We ran HSE on the Ba_i[0] defect in cubic Ba4Pd3 (I-43d) (barium-rich, 28 atoms/cell) (remark: doubtful: it includes the strain energy of another functional's geometry) and found that its formation energy is 2.22 eV.